Calculated properties

According to r²SCAN on HSE06 geometries, C on O's site next to Si on Hf's site in HfO2 (Pca21) (charge -1, spin 1/2, on the O site with 4 Hf at a mean 2.18 Å, about C1 symmetry, nucleus: C with 1 Si at 1.86 Å and 3 Hf at 2.32 to 2.42 Å, part of the defect and with the most spin) (remark: this charge is never the stable one; the electron may be partly the host's own) has a net spin on the atom (in its Voronoi cell) of 0.704 electrons.